formula; symmetry; case; theory; net moment change per monovacancy (ΔM_vac) [μ_B]
CrGa2S4; I-4; V_Ga⁰ center; DFT (r2SCAN); 1
K3PtO4; I4/mmm; neutral O vacancy; DFT (r2SCAN); 2.66
Ba3O12SrTh4; R3c; V_O⁰ center; DFT (r2SCAN); 0.00
Hf12N7Zr; R-3; V_N⁰ center; DFT (r2SCAN); 0.00